With r²SCAN-D4/SMD//B3LYP-D4, we obtain for the Si-N bond-breaking reaction in wet etching of silicon nitride by aqueous F⁻ (cluster model Si(OH)3-NHSi(OH)3) (3 additional explicit H₂O, etchant at 1 mol L⁻¹, associative reaction path) (remark: this method missed its lab check) a G(reactant complex) − G(separated reactants) at 25 °C of -4.5 kJ/mol, a G(TS1) − G(separated reactants) for Si–F formation at 25 °C of 28.2 kJ/mol, a ΔG(INT1, adduct) at 25 °C relative to separated reactants of 13.6 kJ/mol, a ΔG of TS2 vs. separated reactants (H transfer, 25 °C) of 32.4 kJ/mol, a Gibbs free energy of the second intermediate (adduct) relative to the separated reactants at 25 °C of -0.3 kJ/mol and a G(TS3, Si-N breaking + H transfer) − G(separated reactants) at 25 °C of 12.9 kJ/mol. Calculations on the reaction OH* + FC6H4NH2 → C6H5FN* + H2O on amorphous SiO2 with 4.1×10¹⁴ OH/cm² (lateral cell area 1.45 nm², under 10 Pa of gas) with transition-state theory on optB88-vdW//r²SCAN+rVV10 (remark: not checked against measurements; one patch of a glass that a learned potential made; the slab has a lower form) yield an EA (Arrhenius) for volatile product desorption at 250 °C of 0.41 eV and a log10 of the desorption rate constant of the gaseous product in s⁻¹ at 250 °C of 12.0. With DFT-r2SCAN, we obtain for the Rh_{i} defect in monoclinic HfO2 (P2_1/c, no. 14) (total spin moment of 0 μB in the +3 charge state and 1 μB in the +2 charge state) (remark: a lower electronic state was found; the host also self-traps holes; such energies were too low in their lab check) a vertical excitation energy from the VBM to the defect level, initial charge state +3 of 2.67 eV. With PBEsol on HSE06 geometries, we obtain for the F_{i} defect in InGaZnO4 (P2/m, no. 10) (Ga and Zn ordered in rows, charge 0, spin 1/2, about Cs symmetry, nucleus: In with 6 O at 2.16 to 2.25 Å, 5.15 Å from the atom with the most spin) a CQ(¹¹⁵In) of 200 MHz and a Voronoi spin population of the atom of -0.001 electrons.